DFT results

| Formula | Symmetry | Case | Method | Remark | Result |
|---|---|---|---|---|---|
| TiNiAl6 | C2/m | - | DFT (LDA) | doubtful: it includes the strain energy of another functional's geometry | formation energy -0.3 eV/atom |
| orthorhombic PtPd<sub>5</sub>GeSi<sub>2</sub>(010) surface | Amm2 | d<sub>slab</sub> = 5.6 Å | v2-sregTM | doubtful: the k-mesh, or the interpolation on it, may be too coarse | work function 4.7 eV |
| Nb5V2CN6 | P3m1 | P substituting for N (site 2 of 6), 16.7% P | DFT (LDA) | - | density of states within about 0.4 eV of the Fermi level 0.343 states/eV per atom |
| FeNi5Ga2 | I4/mmm | (100) surface, 7.3 Å film | DFT-PBEsol | - | net magnetic moment 0.5 μB/atom |